Crystal & Symmetry & Theory & Remark & Result \\
\hline
C7H9BrClNO4 & P-1 & r²SCAN+rVV10 & - & stiffness matrix element C$_{44}$ 5.0 GPa; stiffness matrix element C$_{55}$ 12.4 GPa; stiffness matrix element C$_{66}$ 6.2 GPa; stiffness matrix element C$_{14}$ 1.2 GPa; stiffness matrix element C$_{15}$ -2.6 GPa; stiffness matrix element C$_{16}$ -0.4 GPa \\
LaAu$_3$F$_{12}$ & R-3c & r²SCAN & - & stiffness matrix element C$_{11}$ 67.4 GPa; stiffness matrix element C$_{12}$ 28.0 GPa; stiffness matrix element C$_{13}$ 28.0 GPa; stiffness matrix element C$_{33}$ 29.9 GPa; stiffness matrix element C$_{44}$ 7.5 GPa; stiffness matrix element C$_{14}$ 4.0 GPa \\
AlTe$_2$ & C2/m & r²SCAN+rVV10 & elastically unstable & stiffness matrix element C$_{44}$ 6.1 GPa; stiffness matrix element C$_{55}$ 17.7 GPa; stiffness matrix element C$_{66}$ -5.4 GPa; stiffness matrix element C$_{15}$ -0.5 GPa; stiffness matrix element C$_{25}$ 4.4 GPa; stiffness matrix element C$_{35}$ -0.3 GPa \\
CePtSn & P-62m & r²SCAN & - & stiffness matrix element C$_{11}$ 162 GPa; stiffness matrix element C$_{12}$ 59.6 GPa; stiffness matrix element C$_{13}$ 79.4 GPa; stiffness matrix element C$_{33}$ 165 GPa; stiffness matrix element C$_{44}$ 53.6 GPa \\
Sc$_3$AgAu & Cmcm & r²SCAN & - & stiffness matrix element C$_{11}$ 131 GPa; stiffness matrix element C$_{12}$ 71.9 GPa; stiffness matrix element C$_{13}$ 58.0 GPa; stiffness matrix element C$_{22}$ 109 GPa; stiffness matrix element C$_{23}$ 72.0 GPa; stiffness matrix element C$_{33}$ 132 GPa \\
ZrAsTe & Immm & r²SCAN & - & stiffness matrix element C$_{11}$ 141 GPa; stiffness matrix element C$_{12}$ 22.4 GPa; stiffness matrix element C$_{13}$ 63.7 GPa; stiffness matrix element C$_{22}$ 104 GPa; stiffness matrix element C$_{23}$ 43.9 GPa; stiffness matrix element C$_{33}$ 134 GPa \\
MgSeO4 & Cmcm & r²SCAN & - & stiffness matrix element C$_{11}$ 215 GPa; stiffness matrix element C$_{12}$ 53.1 GPa; stiffness matrix element C$_{13}$ 37.8 GPa; stiffness matrix element C$_{22}$ 109 GPa; stiffness matrix element C$_{23}$ 31.7 GPa; stiffness matrix element C$_{33}$ 91.8 GPa \\
C12H22N2O2S2 & P-1 & r²SCAN+rVV10 & - & stiffness matrix element C$_{45}$ 0.6 GPa; stiffness matrix element C$_{46}$ 1.9 GPa; stiffness matrix element C$_{56}$ 1.1 GPa \\
Ag3Sn & Imm2 & r²SCAN & - & stiffness matrix element C$_{11}$ 99.9 GPa; stiffness matrix element C$_{12}$ 69.6 GPa; stiffness matrix element C$_{13}$ 76.2 GPa; stiffness matrix element C$_{22}$ 132 GPa; stiffness matrix element C$_{23}$ 68.4 GPa; stiffness matrix element C$_{33}$ 111 GPa \\
AgInGeSe$_4$ & I-4 & r²SCAN+rVV10 & - & stiffness matrix element C$_{11}$ 52.2 GPa; stiffness matrix element C$_{12}$ 28.6 GPa; stiffness matrix element C$_{13}$ 30.5 GPa; stiffness matrix element C$_{33}$ 50.8 GPa; stiffness matrix element C$_{44}$ 24.9 GPa; stiffness matrix element C$_{66}$ 28.2 GPa \\
C$_8$H$_{14}$N$_4$OS & P-1 & r²SCAN+rVV10 & - & stiffness matrix element C$_{44}$ 6.4 GPa; stiffness matrix element C$_{55}$ 8.7 GPa; stiffness matrix element C$_{66}$ 7.4 GPa; stiffness matrix element C$_{14}$ -0.1 GPa; stiffness matrix element C$_{15}$ -2.4 GPa; stiffness matrix element C$_{16}$ -2.8 GPa \\
Ag$_7$Zn$_4$Al & C2/m & r²SCAN & - & stiffness matrix element C$_{11}$ 145 GPa; stiffness matrix element C$_{12}$ 99.1 GPa; stiffness matrix element C$_{13}$ 68.8 GPa; stiffness matrix element C$_{22}$ 143 GPa; stiffness matrix element C$_{23}$ 80.9 GPa; stiffness matrix element C$_{33}$ 172 GPa \\
C$_{20}$H$_{32}$Cl$_9$In$_3$P$_4$ & P1 & r²SCAN+rVV10 & - & stiffness matrix element C$_{24}$ 0.2 GPa; stiffness matrix element C$_{25}$ 0.7 GPa; stiffness matrix element C$_{26}$ 0.1 GPa; stiffness matrix element C$_{34}$ 0.1 GPa; stiffness matrix element C$_{35}$ 0.7 GPa; stiffness matrix element C$_{36}$ 0.0 GPa \\
Y$_3$ScGa$_2$ & Ibam & r²SCAN & - & stiffness matrix element C$_{11}$ 112 GPa; stiffness matrix element C$_{12}$ 40.1 GPa; stiffness matrix element C$_{13}$ 16.7 GPa; stiffness matrix element C$_{22}$ 133 GPa; stiffness matrix element C$_{23}$ 36.5 GPa; stiffness matrix element C$_{33}$ 120 GPa \\
Pt$_3$Al$_5$Si & C2/c & r²SCAN & - & stiffness matrix element C$_{46}$ -2.0 GPa \\
Sc$_6$Mg$_5$Sb & Cmmm & r²SCAN & - & stiffness matrix element C$_{11}$ 117 GPa; stiffness matrix element C$_{12}$ -2.6 GPa; stiffness matrix element C$_{13}$ 50.5 GPa; stiffness matrix element C$_{22}$ 114 GPa; stiffness matrix element C$_{23}$ 50.8 GPa; stiffness matrix element C$_{33}$ 73.2 GPa \\
sarabauite CaSb$_{10}$O$_{10}$S$_6$ & - & r²SCAN & - & stiffness matrix element C$_{11}$ 49.4 GPa; stiffness matrix element C$_{12}$ 15.5 GPa; stiffness matrix element C$_{13}$ 22.3 GPa; stiffness matrix element C$_{22}$ 58.4 GPa; stiffness matrix element C$_{23}$ 12.5 GPa; stiffness matrix element C$_{33}$ 40.6 GPa \\
Ba$_4$Bi$_3$O$_{10}$ & I4/mmm & r²SCAN & - & stiffness matrix element C$_{11}$ 204 GPa; stiffness matrix element C$_{12}$ 54.8 GPa; stiffness matrix element C$_{13}$ 64.7 GPa; stiffness matrix element C$_{33}$ 201 GPa; stiffness matrix element C$_{44}$ 46.5 GPa; stiffness matrix element C$_{66}$ 47.2 GPa \\
La5AuGa4 & P4/mmm & r²SCAN & - & stiffness matrix element C$_{11}$ 82.4 GPa; stiffness matrix element C$_{12}$ 43.7 GPa; stiffness matrix element C$_{13}$ 48.8 GPa; stiffness matrix element C$_{33}$ 77.6 GPa; stiffness matrix element C$_{44}$ 31.0 GPa; stiffness matrix element C$_{66}$ 38.8 GPa \\
MgSO3·6H2O & R3 & r²SCAN+rVV10 & - & stiffness matrix element C$_{15}$ 3.6 GPa \\
Eu$_2$B$_5$O$_9$Br & Pnn2 & r²SCAN & - & stiffness matrix element C$_{44}$ 67.2 GPa; stiffness matrix element C$_{55}$ 56.8 GPa; stiffness matrix element C$_{66}$ 23.0 GPa \\
Sb2Te & Cmcm & r²SCAN+rVV10 & - & stiffness matrix element C$_{44}$ 5.9 GPa; stiffness matrix element C$_{55}$ 9.7 GPa; stiffness matrix element C$_{66}$ 10.2 GPa \\
Al$_2$Si$_4$O$_{10}$(O$_2$) & P-1 & r²SCAN+rVV10 & - & stiffness matrix element C$_{24}$ 9.8 GPa; stiffness matrix element C$_{25}$ 5.3 GPa; stiffness matrix element C$_{26}$ -4.0 GPa; stiffness matrix element C$_{34}$ 1.0 GPa; stiffness matrix element C$_{35}$ 1.1 GPa; stiffness matrix element C$_{36}$ 5.1 GPa \\
C12H12CoO6 & P21/c & r²SCAN+rVV10 & - & stiffness matrix element C$_{46}$ -6.7 GPa \\
davidlloydite (Zn$_3$(AsO$_4$)$_2$·4H$_2$O) & - & r²SCAN & - & stiffness matrix element C$_{45}$ 0.9 GPa; stiffness matrix element C$_{46}$ 2.5 GPa; stiffness matrix element C$_{56}$ -0.9 GPa \\
TiV & Pm & r²SCAN & - & stiffness matrix element C$_{44}$ 43.6 GPa; stiffness matrix element C$_{55}$ 46.2 GPa; stiffness matrix element C$_{66}$ 41.3 GPa; stiffness matrix element C$_{15}$ -12.0 GPa; stiffness matrix element C$_{25}$ 2.5 GPa; stiffness matrix element C$_{35}$ -1.9 GPa \\
RbICl6 & C2/c & r²SCAN+rVV10 & - & stiffness matrix element C$_{11}$ 29.9 GPa; stiffness matrix element C$_{12}$ 8.4 GPa; stiffness matrix element C$_{13}$ 9.4 GPa; stiffness matrix element C$_{22}$ 24.0 GPa; stiffness matrix element C$_{23}$ 8.8 GPa; stiffness matrix element C$_{33}$ 31.1 GPa \\
Bi$_2$Se$_3$ & C2/m & r²SCAN+rVV10 & elastically unstable & stiffness matrix element C$_{44}$ 18.0 GPa; stiffness matrix element C$_{55}$ 16.0 GPa; stiffness matrix element C$_{66}$ 3.7 GPa; stiffness matrix element C$_{15}$ -1.5 GPa; stiffness matrix element C$_{25}$ 11.8 GPa; stiffness matrix element C$_{35}$ 4.0 GPa \\
NH$_4$Li(NH$_3$)$_4$PNH$_2$S$_3$·NH$_3$ & P-1 & r²SCAN+rVV10 & - & stiffness matrix element C$_{45}$ -0.7 GPa; stiffness matrix element C$_{46}$ -1.1 GPa; stiffness matrix element C$_{56}$ 2.7 GPa \\
BaSrNiGa & R3m & r²SCAN+rVV10 & - & stiffness matrix element C$_{11}$ 33.0 GPa; stiffness matrix element C$_{12}$ 29.4 GPa; stiffness matrix element C$_{13}$ 7.6 GPa; stiffness matrix element C$_{33}$ 27.2 GPa; stiffness matrix element C$_{44}$ 2.9 GPa; stiffness matrix element C$_{14}$ 1.5 GPa \\
CaVF$_6$ & P-1 & r²SCAN+U & - & stiffness matrix element C$_{24}$ 14.2 GPa; stiffness matrix element C$_{25}$ 6.5 GPa; stiffness matrix element C$_{26}$ -0.9 GPa; stiffness matrix element C$_{34}$ -0.3 GPa; stiffness matrix element C$_{35}$ -0.8 GPa; stiffness matrix element C$_{36}$ -0.7 GPa \\
orthorhombic Y2PtAgAl4 & Amm2 & r²SCAN & - & stiffness matrix element C$_{44}$ 57.1 GPa; stiffness matrix element C$_{55}$ 65.6 GPa; stiffness matrix element C$_{66}$ 97.1 GPa \\